Calculated properties

At the HSE06 level, Ca₉Ge₃O₂ (space group P3̄m1) shows a computed minimum direct energy gap of 0.69 eV and a computed E_g^SOC of 0.65 eV.

At the HSE06+D3 level, CuAuInGaTe₄ (space group I4̄) shows a computed minimum direct energy gap of 0.90 eV, a computed E_g^SOC of 0.67 eV, a theoretical density of 6.89 g/cm^3 and a decomposition energy ΔE_d (compound minus competing phases) of 15 meV/atom.

According to HSE06, ordered CdTe₀.₅Se₀.₅ (space group R3m) has a computed minimum direct energy gap of 1.06 eV and a computed E_g^SOC of 0.77 eV.

At the HSE06 level, GdTaO4 (space group P2/c) shows a computed minimum direct energy gap of 6.10 eV and a computed E_g^SOC of 5.62 eV.